Calculated properties

WMn2Ni [P4/mmm] was studied in MACE-MPA-0 (machine-learned potential), where its C44 equals 131.3 GPa, its ν_H equals 0.290, its longitudinal acoustic velocity (polycrystalline average) equals 5.210 km/s, its aggregate shear-wave velocity V_S equals 2.831 km/s and its Debye temperature from elastic constants equals 407.4 K.

Within MACE-MPA-0 (machine-learned potential), LaSSbZn [R-3m] is found to have a C44 of 12.35 GPa, a ν_H of 0.356, a longitudinal acoustic velocity (polycrystalline average) of 3.658 km/s, an aggregate shear-wave velocity V_S of 1.730 km/s and a Debye temperature from elastic constants of 193.3 K.